densified a-SiO2, one CO2 molecule, at one cell's bottleneck, in a ring of 10 Si and 10 O atoms, centred 1.97 Å from the nearest atom of the undisturbed glass, closest contact O to O 2.47 Å
functional: r²SCAN+rVV10
remark: not checked against measurements; the glass is a bond-switching model
activation energy of permeability (peak of the lowest-barrier path across the glass, gas-phase reference): 1.76 eV
migration barrier from the lowest-energy site to the highest saddle point on the most favorable path through the glass: 2.06 eV
ZPE correction to the activation energy of permeation: 0.05 eV

V_O in a-In-Ga-Zn-O (In:Ga:Zn = 1:1:2), mean over O sites bonded to 2 In + 2 Zn
functional: DFT (r2SCAN)
remark: a learned potential made the glass; not checked against measurements
relative energy with respect to the average oxygen site, charge +2: -0.14 eV

Si-terminated bare CoSi2(111) surface (outermost trilayer Si-Co-Si), intact adsorbed SiH2(NHtBu)2, coverage 0.91 per nm²
functional: r²SCAN on r²SCAN+rVV10 geometries
remark: at best metastable, as a reacted form is lower
Φ (with adsorbate): 3.87 eV

amorphous InGaZnO4 of low density (4.75 g/cm³), 24 In atoms, defect-free, quenched sample 2
functional: r²SCAN with semicore states
remark: such values missed their lab check, which had only other elements; a learned potential made the glass
mean abs(C_Q) of In-115 over all sites: 232 MHz
mean absolute value of C_Q (e²qQ/h) for ¹¹⁵In in the 4 InO4 polyhedra: 211 MHz
mean absolute value of C_Q (e²qQ/h) for ¹¹⁵In in the 15 InO5 polyhedra: 222 MHz
mean absolute value of C_Q (e²qQ/h) for ¹¹⁵In in the 5 InO6 polyhedra: 279 MHz

adsorbate-free Ru(0001), N atom (in C10H24N3W; bonded to 2 C and W) of reacted W(NtBu)2(NMe2)2 (split into C10H24N3W (on Ru) and C2H6N (on Ru)), coverage 0.63 per nm²
functional: PBEsol ΔSCF on r²SCAN+rVV10 geometries
remark: its lab check passed, but had no case like this; other products may be lower
Fermi-referenced N 1s XPS binding energy calibrated to a single measured peak: 398.33 eV

the aqueous equilibrium [MoO3(OH)]⁻ + Cl⁻ + H⁺ ⇌ [MoO3Cl]⁻ + H2O
functional: ωB97M-V/SMD//B3LYP-D4 with no outer waters and a literature proton hydration energy
remark: not checked against measurements, and ωB97M-V/SMD's mean absolute error on binding constants is 8.1 log units
log_10 K (25 °C): 4.9
standard Gibbs free energy change for the reaction at 25 °C: -27.9 kJ/mol

the gas-phase protolysis TiI4 + N2H4 → Ti(NH2NH)I3 + HI
functional: CCSD(T)//ωB97X-D3(BJ)
remark: the same calculation in ωB97M-V missed its lab check on activation energies; its basis overbinds saddles with such heavy atoms, so the barrier is probably too low
enthalpy of the singlet transition state for step 2 of 2 relative to the separated reactants at 298 K: -15.7 kJ/mol

amorphous In-Ga-Zn oxide (In:Ga:Zn = 10:1:1), O atom (bonded to 4 In; 3.21 Å from the defect) at an O vacancy (charge 0; the missing O was bonded to 3 In; nearest metals In at 1.9 Å, In at 2.0 Å, In at 2.3 Å, In at 3.5 Å and In at 3.8 Å)
functional: DFT (r2SCAN)
remark: such values missed their lab check; a learned potential made the glass; it may ionize in a larger cell
¹⁷O NMR quadrupolar coupling parameter C_Q: 1.36 MHz
ηQ: 0.43

P replacing Si at the (114)[1-10] STGB in C11b WSi2, substituting for Si 0.7 Å from the boundary plane, one solute atom per 0.82 nm²
functional: DFT (r2SCAN)
remark: not checked against measurements
energy change on moving the solute from a substitutional site in bulk WSi2 to the segregation site: -0.40 eV

coherently strained W on Mg(0001), 3 monolayers
functional: r²SCAN+rVV10
WF: 4.69 eV
closest film–substrate contact to Mg, first film layer: 2.91 Å
top-layer spin magnetic moment per atom (Hirshfeld, absolute value): 0.00 μ_B
d-band centre of the outermost atomic layer, referenced to the Fermi energy: 0.29 eV

amorphous indium-gallium oxide (1:1 In:Ga), In atom (with a share of the trapped electrons; neighbours O at 2.08, 2.09, 2.16 and 2.20 Å; nearest metal In at 2.93 Å; 2.3 Å from the defect) at an O vacancy (charge 0; the missing O was bonded to 2 In and 1 Ga; nearest metals In at 1.8 Å, In at 2.3 Å, Ga at 3.0 Å, Ga at 3.1 Å and Ga at 3.3 Å)
functional: LAK ΔSCF on r²SCAN geometries
remark: not checked against measurements; a learned potential made the glass
In 3d core-level shift (CLS) from the mean In binding energy in the pristine film: -0.08 eV

cleavage of the Hf–O bond by aqueous OH⁻ in the Hf(OH)3-OHf(OH)3 cluster model of HfO2, 4 further explicit waters, etchant at 1 mol/L, hydrolysis
functional: ωB97M-V/SMD//B3LYP-D4
remark: this method missed its lab check; the change with temperature is unreliable; the metal has fewer neighbors than in many solids, so may react far more easily than its film; the metal may hold too few waters; ωB97M-V's barriers on metals are below measured ones; forms with a further bridge, which can be much lower, were left out
ΔG‡ at 80 °C (maximum rise in G from the reactants or any prior minimum): 56.6 kJ/mol
log10 of the per-bond transition state theory rate in s⁻¹ at 80 °C in 1 M etchant: 4.5

bare Cu(111), reaction HfCp(NMe2)3 → C11H22HfN3* + H* (by C-H scission; HfCp(NMe2)3 = (cyclopentadienyl)tris(dimethylamido)hafnium) at a full inhibitor layer of iodoethane (bound by EtI → C2H5* + I*; 2.7 per nm²), less one molecule per cell,, 1.48 nm² cell
functional: rev-vdW-DF2//r²SCAN+rVV10
remark: not checked against measurements; a product has no bond to the surface, and might desorb
reaction energy to the adsorbed products, relative to the separated reactants: -0.42 eV

BH2N(CH3)2 on Mo(321)
functional: r²SCAN+rVV10//rev-vdW-DF2
remark: the same calculation in rev-vdW-DF2 missed its lab check
chemisorption or physisorption energy (negative if bound): -2.66 eV
ΔE_form (ref. BH3(g), NH3(g), CH4(g), H2(g)): -2.18 eV

one Ti atom on a free-standing InSe monolayer missing one Se atom from its upper face
functional: r²SCAN+rVV10
remark: not checked against measurements; leaving the opening costs more; a lower state that displaces an atom of the sheet isn't counted
Eb for penetration through the sheet, from the most stable site: 1.41 eV

PdSi (#62), O in an interstitial position (O_i)
functional: PBEsol + defect scattering theory
remark: not checked against measurements
direction-averaged residual resistivity per atomic percent in the dilute limit: 23.4 μΩ cm per at.%

a free-standing (110) film of 6 cation layers cut from polar orthorhombic (Pca21) ZrO2, polar axis c, bare
functional: one-shot HSE06 on r²SCAN+rVV10 orbitals and geometries
remark: not checked against measurements
γ_surf (mean of both faces): 1.52 J m-2
energy with respect to the bulk monoclinic (P21/c) phase: 648.5 meV per cation
energy of the uncleaved crystal above the bulk monoclinic phase (space group P21/c): 62.4 meV per cation

gaseous Nb(NtBu)H3, name: (tert-butylimido)trihydridoniobium
functional: B2GP-PLYP-D3(BJ)//ωB97X-D3(BJ)
remark: not checked against measurements
ionisation energy (vertical): 10.09 eV
adiabatic ionisation potential (AIP) for forming the rearranged cation: 7.79 eV
vertical electron affinity: 0.37 eV
EA_adiab: 0.84 eV
anion VDE: 1.18 eV

reaction Ti(N(CH3)2)2(NH2)* → Ti(N(CH3)2)2* + NH2* on N/Ti-terminated TiN(100)
functional: harmonic transition-state theory on RPBE//rev-vdW-DF2
decadic logarithm of the forward rate coefficient in s⁻¹ at 200 °C: -2.9
decadic logarithm of the forward rate coefficient in s⁻¹ at 300 °C: -0.3
decadic logarithm of the forward rate coefficient in s⁻¹ at 400 °C: 1.5
base-10 logarithm of the per-site reverse rate constant in s⁻¹ at 300 °C and unit coverages: 6.8

α-Al2O3 (R-3c), C on Al's site next to a vacancy of O, charge 0, spin 1/2, about C1 symmetry, nucleus: Al with 6 O at 1.82 to 2.01 Å, 2.9 Å from the atom with the most spin
functional: r²SCAN on HSE06 geometries
remark: this charge is never the stable one; the isotropic part lacks core polarization
a_iso(²⁷Al): 15.6 MHz
²⁷Al anisotropic hyperfine constant b (A∥ = a + 2b): 1.66 MHz

otherwise H-covered Si(001)-2×1, reaction Cl* + H* → HCl(g) (recombinative desorption) at the two atoms of one dimer (Si-Cl and C-H), 2.36 nm² cell
functional: ωB97M-V//r²SCAN+rVV10
remark: not checked against measurements
overall reaction energy, products separated: 3.34 eV
ΔE(ads. products), pre-desorption reaction energy: 3.01 eV
energy required to desorb the gaseous product: 0.33 eV

hydroxylated monoclinic HfO2(-111), with 2.3 terminal OH and 2.3 bridging OH per nm², surface O atom (bonded to H and Hf, and to Al of the adsorbate; 0.1 Å above the adsorbate-free surface's top heavy atom) beside the adsorbed product of the step O-H* + AlEt3 → O-AlEt2* + C2H6, coverage 0.76 per nm²
functional: r²SCAN ΔSCF on r²SCAN+rVV10 geometries
remark: its lab check passed, but had no case like this; the product may have lower forms
oxygen 1s ionisation energy referred to the adsorbate-free surface's vacuum level after calibration against a single measured line: 537.10 eV
O 1s binding energy shift relative to the substrate peak: 1.90 eV
ΔBE_initial(O 1s) vs. substrate peak: 0.63 eV
O 1s core-level shift from the substrate line (final-state part only): 1.27 eV

an isolated pair of neutral Ge and In atoms, lowest electronic state found, relative to the separate atoms
functional: scalar-relativistic ωB97M-V
remark: not checked against measurements
interaction energy at a separation of 0.8 Å: 459.5 eV
interaction energy at a separation of 0.9 Å: 285.7 eV
interaction energy at a separation of 1 Å: 176.3 eV
interaction energy at a separation of 1.1 Å: 109.7 eV
interaction energy at a separation of 1.2 Å: 69.22 eV
interaction energy at a separation of 1.3 Å: 44.32 eV

the reaction Ir(acac)3* → Ir(CH3C(O)CHC(CH2)O)(acac)2* + H* on Si-terminated IrSi(011) (axes b < a < c), acac: acetylacetonate
functional: harmonic transition-state theory on RPBE//rev-vdW-DF2
remark: the barrier may be too low, as DFT didn't follow the whole path
base-10 logarithm of the per-site reverse rate constant in s⁻¹ at 300 °C and unit coverages: -0.6
log10 of the reactive uptake coefficient per gas-surface collision at T = 300 °C: -28.2